First-principles data

HfGeSi2O8 (space group Pm), under biaxial strain of -1.5% in the (010) plane
functional: PBE0@PBE
computed band gap: 4.73 eV